PBE+U gives Pt3Gd2Si2 [Pbam, orthorhombic] a maximum local spin moment of 6.890 Bohr magnetons. PBE gives AgNi [Cmmm, orthorhombic] a Fermi velocity averaged over the Fermi surface of 3.236 10⁵ m/s and a maximum local spin moment of 0.290 Bohr magnetons. MACE-MPA-0 (machine-learned potential) gives SnSiO4 [Cc, monoclinic] an incompressibility of 23 GPa. PBEsol predicts that NiCoFeTi [Pmm2, orthorhombic] has a magnetic moment per atom of 0.82 μ_B/atom. PW91 predicts that GaAl3N4 [Cm] has a mh* (harmonic average over directions) of 0.683 m_e. GLLB-SC gives zinc-blende BP [F-43m] a mh* (harmonic average over directions) of 0.282 m_e. PET-OMAD-S (machine-learned potential) predicts that ZrHf3O8 [Amm2, orthorhombic] (+0.75% biaxial strain in the (010) plane) has a strain energy Es of 1.107 meV per atom and an average of the two in-plane principal stresses (tension taken as positive) of 2.106 GPa. PBE gives NiFe [C2/m] (-1.6% uniaxial strain along [001]) a lattice parameter a of 8.366 Å, a cell length b of 2.536 Å, a cell parameter along the c axis of 4.322 Å, a density ρ of 8.437 g/cm^3, an avg. NN distance rNN of 2.467 Å and a shortest bond length from Ni to its first coordination sphere of 2.467 Å. Experimentally, unstrained NiFe (tetrataenite, P4/mmm) has a density of 8.28 g/cm³. PBEsol predicts that scandia (Sc2O3) [R-3c, rhombohedral] has a softest optical mode frequency at q = 0 (negative if unstable) of 205.5 cm^-1, a one-third of the trace of the high-frequency dielectric tensor of 4.827, a direction-averaged n(0) of 2.197 and a birefringence (ne − no) of -0.083. Measurements on Sc2O3 (Ia-3) find an electronic permittivity of 4 (from n squared). Measurements on Sc2O3 (phase not stated) find a refractive index of 1.994 (at 589 nm, only one index listed). PBEsol predicts that Fe3CoPtNi [P3m1] (-1.5% biaxial strain in the (0001) plane) has a DOS within ~0.2 eV of EF of 1.057 states/eV per atom, an electron spin polarization in an energy window around EF of 0.75 % and a maximum local spin moment of 2.486 Bohr magnetons. LDA gives YNi4B [P6/mmm] an atomic volume of 11.6 Å³ per atom. PBE+D3(BJ) predicts that Re4S5Se3 [Pm, monoclinic] (-1.5% biaxial strain in the (001) plane) has a lattice parameter a of 5.664 Å, a cell length b of 3.006 Å, a cell parameter along the c axis of 12.66 Å, a density ρ of 8.796 g/cm^3, an avg. NN distance rNN of 2.414 Å and a shortest bond length from Re to its first coordination sphere of 2.361 Å.